Compound	System	Method	Remark	Result
pristine TiN(100)	reaction Mo(NtBu)2(NMe2)2 → Mo(NtBu)2(NMe2)* + NMe2* (Mo(NtBu)2(NMe2)2 = bis(tert-butylimido)bis(dimethylamido)molybdenum), 1.78 nm² periodic slab model	r²SCAN+rVV10	-	dTS(Mo–N) of the bond cleaved in the reaction 3.70 Å; lower bound on the magnitude of the imaginary vibrational frequency at the transition state 175 cm⁻¹; ΔE_ZPE of the transition state with respect to the isolated reactants 0.02 eV
SiO adsorbed on Ru(0001)	-	rev-vdW-DF2	this method missed its lab check	adsorption energy, with more negative values meaning stronger binding -2.79 eV; E_f [H2O(g)/SiH4(g)/H2(g) reference] -1.48 eV